formula & space group & case & theory & remark & result \\
\hline
FeSi & P63/mmc & started as wurtzite & DFT (PBE) & - & density of states within about 0.2 eV of the Fermi energy 0.986 states/eV per atom; mean carrier speed at the Fermi energy 2.906 10⁵ m/s; degree of spin polarisation around EF -51.91 %; maximum spin magnetic moment on a single atom 1.491 μ_B \\
TiMoS₂Te₂ & P6̄m2 & - & r2SCAN meta-GGA & - & density of states within about 0.2 eV of the Fermi energy 0.651 states/eV per atom \\
TiNbGe₂Si₂ & F222 & - & LAK & - & density of states within about 0.2 eV of the Fermi energy 0.248 states/eV per atom \\
rhombohedral elemental bismuth & R3̄m & - & r2SCAN meta-GGA & - & density of states within about 0.2 eV of the Fermi energy 0.072 states/eV per atom \\
Ni3Al4 & R-3m & +2.25% shear strain between [0001] and [1-100] & DFT (PBE) & - & density of states within about 0.2 eV of the Fermi energy 0.572 states/eV per atom \\
Ti₃V₂N₅ & R3̄m & under 10 GPa & WC & doubtful & density of states within about 0.2 eV of the Fermi energy 0.489 states/eV per atom \\
La₂Cu₂In & P4/mbm & - & DFT (PBE) & - & density of states within about 0.2 eV of the Fermi energy 0.775 states/eV per atom \\
SrTaNb2O6 & Amm2 & - & SCAN & - & density of states within about 0.2 eV of the Fermi energy 0.262 states/eV per atom \\
ordered Sn₀.₅Ge₀.₂₅Si₀.₂₅ & Pmm2 & -2.25% uniaxial strain parallel to [100] & DFT (PBE) & doubtful & density of states within about 0.2 eV of the Fermi energy 0.086 states/eV per atom \\
Pt4Ge3Si3 & P-6m2 & +3% uniaxial strain along [11-20], other dimensions held & DFT (PBEsol) & - & density of states within about 0.2 eV of the Fermi energy 0.365 states/eV per atom \\
TiCrN & Cmmm & - & DFT (PBE) & - & density of states within about 0.2 eV of the Fermi energy 0.908 states/eV per atom \\
Pt₃Se₄Te₂ & P3m1 & - & r2SCAN+rVV10 & - & density of states within about 0.2 eV of the Fermi energy 0.292 states/eV per atom \\
TiZrCN & R3m & - & DFT (PBEsol) & - & density of states within about 0.2 eV of the Fermi energy 0.301 states/eV per atom; mean carrier speed at the Fermi energy 6.678 10⁵ m/s \\
ordered Hf₀.₂₅Ti₀.₇₅Si & Pmmm & +3% equibiaxial strain in (001) & r2SCAN meta-GGA & - & density of states within about 0.2 eV of the Fermi energy 0.542 states/eV per atom; total energy per atom referenced to zero strain 14.79 meV/atom; mean in-plane stress σ∥ (positive = tensile) 4.807 GPa \\
Pt (platinum) & Im3̄m & - & DFT (PBEsol) & - & density of states within about 0.2 eV of the Fermi energy 0.958 states/eV per atom; mean carrier speed at the Fermi energy 6.823 10⁵ m/s; ΔE vs. FCC 115.0 meV/atom \\
Ag₃Cd & Pnnm & +1% equibiaxial strain in (100) & DFT (PBEsol) & - & density of states within about 0.2 eV of the Fermi energy 0.274 states/eV per atom; total energy per atom referenced to zero strain 1.535 meV/atom; mean in-plane stress σ∥ (positive = tensile) 1.514 GPa \\